Simulation summary

1. GaAs doped to 10^20.7 cm⁻³ with zinc and grown at 1000 °C with the anion chemical potential a fraction 0.8 of the way from the anion-poor to the anion-rich limit: HSE (33% exact exchange) defect energies in mass action log10 hole carrier concentration (cm-3) 20.52, base-10 logarithm of the compensating charge per cubic centimeter 20.12, log₁₀ of the solute saturation concentration in cm⁻³ 20.21, supersaturation (μ − μ$_{sat}$) 0.240 eV
2. GaAs doped to 10^19 cm⁻³ with zinc, grown at 600 °C in 10^−1 bar of hydrogen with the anion chemical potential a fraction 0.5 of the way from the anion-poor to the anion-rich limit, and subsequently annealed at 450 °C: our DFT code (r²SCAN) log10 hole carrier concentration (cm-3) 19.00, acceptor ionization energy 0.0222 eV, log₁₀ of the solute saturation concentration in cm⁻³ 20.34, supersaturation (μ − μ$_{sat}$) -0.533 eV
3. BAs doped to 10^18.8 cm⁻³ with beryllium and grown at 865 °C with the anion chemical potential a fraction 0.5 of the way from the anion-poor to the anion-rich limit: VASP (PBEsol with hybrid band edges) log10 hole carrier concentration (cm-3) 18.80, acceptor ionization energy 0.0474 eV, log₁₀ of the solute saturation concentration in cm⁻³ 19.13, supersaturation (μ − μ$_{sat}$) -0.152 eV
4. as-grown Ge:Ga (Ga concentration 10^19.95 cm⁻³, growth at 600 °C): HSE (25% exact exchange in Si, 33% in Ge) defect energies with mass action log10 hole carrier concentration (cm-3) 19.95, supersaturation (μ − μ$_{sat}$) -0.286 eV
5. 4H-SiC, doped with 10^20.2 cm⁻³ Al, grown at 1800 °C with anion share 0.8: VASP (PBEsol) log10 hole carrier concentration (cm-3) 19.77, log₁₀ of the solute saturation concentration in cm⁻³ 20.30, supersaturation (μ − μ$_{sat}$) -0.111 eV
6. germanium grown at 610 °C under a hydrogen partial pressure of 10^0 bar with gallium and tin concentrations of 10^19.4 and 10^20 cm⁻³ respectively: our DFT code (r²SCAN) log10 hole carrier concentration (cm-3) 19.40, acceptor ionization energy 0.00847 eV
7. AlSb, doped with 10^19.3 cm⁻³ Zn, grown at 600 °C with anion share 0.9 and 10^−1 bar of hydrogen, annealed at 400 °C: VASP (PBEsol with hybrid band edges) log10 hole carrier concentration (cm-3) 19.29, acceptor ionization energy 0.0335 eV, supersaturation (μ − μ$_{sat}$) -0.0919 eV
8. WS$_2$ doped to 10^20.4 cm⁻³ with niobium and grown at 700 °C with the anion chemical potential a fraction 0.85 of the way from the anion-poor to the anion-rich limit: VASP (PBEsol) log10 hole carrier concentration (cm-3) 20.40, supersaturation (μ − μ$_{sat}$) -0.184 eV
9. SnS, doped with 10^19.25 cm⁻³ Tl, grown at 700 °C with anion share 1: our DFT code (r²SCAN) log10 hole carrier concentration (cm-3) 20.41, base-10 logarithm of the compensating charge per cubic centimeter 15.7, supersaturation (μ − μ$_{sat}$) -0.364 eV
10. GaP doped to 10^17.2 cm⁻³ with zinc, grown at 500 °C in 10^−2 bar of hydrogen with the anion chemical potential a fraction 0 of the way from the anion-poor to the anion-rich limit, and subsequently annealed at 500 °C: HSE (33% exact exchange) defect energies in mass action log10 hole carrier concentration (cm-3) 17.07
11. CdTe doped with arsenic (10^17.3 cm⁻³) and chlorine (10^16.8 cm⁻³) at a growth temperature of 400 °C and an anion share of 0.2: HSE (33% exact exchange) defect energies in mass action log10 hole carrier concentration (cm-3) 16.90, log₁₀ of the solute saturation concentration in cm⁻³ 17.20, supersaturation (μ − μ$_{sat}$) 0.0314 eV
12. as-grown Si:Ga (Ga concentration 10^20.07 cm⁻³, growth at 800 °C): our DFT code (r²SCAN) log10 hole carrier concentration (cm-3) 20.07, acceptor ionization energy 0.0398 eV, supersaturation (μ − μ$_{sat}$) 0.0758 eV
13. CuScO$_2$ with Mg impurities at 10^19.85 cm⁻³, obtained under growth conditions of T = 1100 °C, anion share 0 and Cu share 0: VASP (PBEsol with hybrid band edges) log10 hole carrier concentration (cm-3) 18.68, supersaturation (μ − μ$_{sat}$) -0.181 eV
14. solid solution of 15 mol% BP in BAs, Be-doped at a level of 10^19.2 cm⁻³, grown under hydrogen (10^−2 bar, 900 °C, anion share 0.5) and thermally annealed at 900 °C: VASP (PBEsol with hybrid band edges) log10 hole carrier concentration (cm-3) 19.20, acceptor ionization energy 0.0522 eV, log₁₀ of the solute saturation concentration in cm⁻³ 19.09, supersaturation (μ − μ$_{sat}$) 0.0530 eV
15. SnSe, doped with 10^17.5 cm⁻³ Na, grown at 700 °C with anion share 1: VASP (PBEsol with hybrid band edges) log10 hole carrier concentration (cm-3) 19.75, acceptor ionization energy 0.00163 eV, base-10 logarithm of the compensating charge per cubic centimeter 15.94, log₁₀ of the solute saturation concentration in cm⁻³ 20.44, supersaturation (μ − μ$_{sat}$) -0.752 eV
16. sample of CuI with 10^16.8 Li and 10^18.4 Ag dopant atoms per cubic centimeter that was grown at 275 °C (anion share 0.7, hydrogen pressure 10^−3 bar) before annealing at 200 °C: VASP (PBEsol with hybrid band edges) (remark: hydrogen from H2 or its compound with the anion, whichever gives it the lower chemical potential) log10 hole carrier concentration (cm-3) 18.84, base-10 logarithm of the compensating charge per cubic centimeter 17.45, log₁₀ of the solute saturation concentration in cm⁻³ 21.32, supersaturation (μ − μ$_{sat}$) -0.318 eV